First-principles data

formula; system; functional; remark; absolute value of the vacuum-level discontinuity across the film [eV]; Δ(E_vac − E_VBM) relative to the bare film (bulk VBM, mean of the two faces) [eV]
m-HfO₂ (100) slab in vacuum (P21/c, 6 cation layers); with 2 HF taken up on each face per 27 Å² cell; HSE06 on r2SCAN+rVV10 geometries; "not checked against measurements; sensitive to the arrangement of H"; 0.00; 0.11